First-principles data

| crystal | space group | functional | shear modulus [GPa] | Young's modulus [GPa] |
|---|---|---|---|---|
| K3Mo4O12 | C2/m | r2SCAN+U | 16 | 41 |
| Ga3AlN4 | Pmn21 | r2SCAN | 118 | 297 |
| LiSi2N3 | Pbcn | r2SCAN | 130 | 313 |
| VWNi2B2 | Pmn21 | r2SCAN | 185 | 463 |
| BiNbO5 | Cc | r2SCAN | 60 | 152 |
| HgMo2Se4 | P-3m1 | r2SCAN | 19 | 49 |
| Bi2PtIr2Te4 | P-3m1 | r2SCAN+rVV10 | 21 | 57 |
| MgHf2TiN4 | P3121 | r2SCAN | 185 | 446 |
| Pd2B | Pa-3 | r2SCAN | 51 | 143 |
| K4PbSnGe2 | I-4 | r2SCAN+rVV10 | 11 | 26 |
| In31CmO48 | R-3 | r2SCAN | 63 | 168 |
| Pb3SnO8 | Immm | r2SCAN | 58 | 154 |
| LaMoN3 | R3c | r2SCAN | 49 | 132 |
| SrSi4O9 | P-6c2 | r2SCAN | 78 | 199 |
| Ac4AsP3 | Pm-3m | r2SCAN+rVV10 | 44 | 110 |
| Ga2Ti2O7 | P21/c | r2SCAN | 30 | 80 |
| Ca2PbY2O4(BO3)2 | P21/c | r2SCAN | 53 | 139 |
| Lu6ThPdGe2Si10 | Pm | r2SCAN | 36 | 96 |
| Ta2ReCoAl2 | C2/m | r2SCAN | 113 | 288 |
| CdSc4Hf(AsO4)6 | Imm2 | r2SCAN | 72 | 187 |
| Sc2Ti6WN9 | P1 | r2SCAN | 180 | 444 |
| BaW4N5 | P4/mmm | r2SCAN+rVV10 | 153 | 367 |
| K4CuCl5 | C2/m | r2SCAN | 7 | 18 |
| Zr4C3 | C2/m | r2SCAN | 114 | 282 |
| CaCuSb | P4/nmm | r2SCAN+rVV10 | 33 | 85 |
| Ca4VO5 | I4/m | r2SCAN+U | 86 | 209 |
| Li2CuI3 | Cmc21 | r2SCAN+rVV10 | 7 | 20 |
| MnGe16MoSi6O48 | P1 | r2SCAN | 25 | 61 |
| La3InO6 | R-3 | r2SCAN | 40 | 109 |
| CsCl-type LiPd | Pm-3m | r2SCAN | 32 | 84 |
| MgTe | Pa-3 | r2SCAN+rVV10 | 17 | 43 |
| Ba2LaV2O7 | I4/mmm | r2SCAN | 70 | 181 |